{"compound": "monoclinic AgIn(100) surface", "space_group": "C2/m, no. 12", "system": "slab thickness = 11.9 Å", "method": "PBEsol", "density of states within about 0.2 eV of the Fermi level [states/eV per atom]": 0.338}
{"compound": "orthorhombic HfTiN(100) surface", "space_group": "Cmmm, no. 65", "system": "slab thickness = 13.9 Å", "method": "PBEsol", "density of states within about 0.2 eV of the Fermi level [states/eV per atom]": 0.604}
{"compound": "orthorhombic MoFe(010) surface", "space_group": "Cmme, no. 67", "system": "slab thickness = 4.2 Å", "method": "PBE", "density of states within about 0.2 eV of the Fermi level [states/eV per atom]": 1.058, "spin polarisation near the Fermi level [%]": -28.53, "largest spin moment on one atom [μB]": 2.604}
{"compound": "Ru₂Ir", "system": "thin (0001)-oriented layer, ~13 Å thick ({111} of the parent cubic lattice), outermost Ru replaced by Ag", "method": "RPBE", "density of states within about 0.2 eV of the Fermi level [states/eV per atom]": 0.765}
{"compound": "fcc Al(110) surface", "system": "slab thickness = 14.2 Å", "method": "PBEsol", "density of states within about 0.2 eV of the Fermi level [states/eV per atom]": 0.431}
{"compound": "B19 MoIr", "method": "r2SCAN", "density of states within about 0.2 eV of the Fermi level [states/eV per atom]": 0.658, "mean Fermi velocity [10⁵ m/s]": 5.617}
{"compound": "rhombohedral Ni₂Al₅", "space_group": "R-3m, no. 166", "method": "LDA", "density of states within about 0.2 eV of the Fermi level [states/eV per atom]": 0.380}
{"compound": "hcp In(0001) surface", "system": "slab thickness = 10.5 Å", "method": "LDA", "density of states within about 0.2 eV of the Fermi level [states/eV per atom]": 0.343}
{"compound": "orthorhombic GaAl₂As₃", "space_group": "Immm, no. 71", "method": "PBEsol", "density of states within about 0.2 eV of the Fermi level [states/eV per atom]": 0.469}
{"compound": "Hf2S", "space_group": "P63/mmc", "method": "PBE", "density of states within about 0.2 eV of the Fermi level [states/eV per atom]": 0.415}
{"compound": "monoclinic CoNiSi₂(001) surface", "space_group": "P2₁, no. 4", "system": "slab thickness = 8.8 Å", "method": "r2SCAN+rVV10", "density of states within about 0.2 eV of the Fermi level [states/eV per atom]": 0.472}
{"compound": "Ba2AlSb", "system": "(010) film, about 10 Å thick (on the ordered crystal's own axes), with As for the outermost Sb", "method": "PBE", "density of states within about 0.2 eV of the Fermi level [states/eV per atom]": 0.901}
{"compound": "SnPbSi3CGe4", "space_group": "Cm", "method": "PBE", "density of states within about 0.2 eV of the Fermi level [states/eV per atom]": 0.145}
{"compound": "monoclinic ordered PtGe₀.₅Si₀.₅(010) surface", "space_group": "P2₁/m, no. 11", "system": "slab thickness = 7.3 Å", "method": "LDA", "density of states within about 0.2 eV of the Fermi level [states/eV per atom]": 0.407}
{"compound": "orthorhombic TiCoSi₄(010) surface", "space_group": "Amm2, no. 38", "system": "slab thickness = 6.9 Å", "method": "r2SCAN+rVV10", "density of states within about 0.2 eV of the Fermi level [states/eV per atom]": 0.380}
{"compound": "monoclinic HfPtSe₂Te₂", "space_group": "Pm, no. 6", "system": "two-dimensional structure, 1 monolayer", "method": "LDA", "remark": "doubtful", "density of states within about 0.2 eV of the Fermi level [states/eV per atom]": 0.245}
{"compound": "TiCd", "space_group": "P4/nmm", "system": "(100) surface, 8.6 Å film", "method": "PW91", "density of states within about 0.2 eV of the Fermi level [states/eV per atom]": 1.073}
{"compound": "tetragonal CrB(110) surface", "space_group": "I4₁/amd, no. 141", "system": "slab thickness = 4.1 Å", "method": "PBEsol", "remark": "doubtful", "density of states within about 0.2 eV of the Fermi level [states/eV per atom]": 0.700}
{"compound": "orthorhombic TaWGeSi₃(010) surface", "space_group": "Amm2, no. 38", "system": "slab thickness = 6.9 Å", "method": "PBEsol", "density of states within about 0.2 eV of the Fermi level [states/eV per atom]": 0.683}
{"compound": "tetragonal YNbPd(110) surface", "space_group": "I4mm, no. 107", "system": "slab thickness = 11.4 Å", "method": "PBEsol", "density of states within about 0.2 eV of the Fermi level [states/eV per atom]": 1.057}
{"compound": "orthorhombic TiNbSi₂", "space_group": "Immm, no. 71", "method": "PBEsol", "density of states within about 0.2 eV of the Fermi level [states/eV per atom]": 0.486, "mean Fermi velocity [10⁵ m/s]": 5.356}
{"compound": "RuAl2N3", "space_group": "Pmmn", "system": "(010) surface, 8.3 Å film", "method": "PBEsol", "density of states within about 0.2 eV of the Fermi level [states/eV per atom]": 0.504}
{"compound": "Ta2WSi6", "space_group": "C222", "method": "r2SCAN", "density of states within about 0.2 eV of the Fermi level [states/eV per atom]": 0.263}
{"compound": "monoclinic NbWS₂Se₂", "space_group": "Cm, no. 8", "system": "two-dimensional structure, 1 monolayer", "method": "LDA", "density of states within about 0.2 eV of the Fermi level [states/eV per atom]": 0.570}